compound & symmetry & case & theory & elastic strain energy [meV per atom] & direction-averaged in-plane stress σ_ip (positive for tension) [GPa] \\
\hline
MgCdS2 & P-4m2 & -3.6% biaxial strain in the (001) plane & r²SCAN & 11.02 & -2.068 \\